formula; system; functional; remark; min. d(Si–O), adsorbate Si to surface O [Å]; largest-magnitude change in Si-Cl bond length on adsorption (signed) [Å]
SiCl₄ on GaAs(110) with OH on all top Ga sites and H on all top As sites, one per site; molecularly adsorbed at 0.74 per nm²; r2SCAN+rVV10; "the surface is metastable, as it has a lower form; at best metastable, as a reacted form is lower in r2SCAN+rVV10"; 1.73; 0.211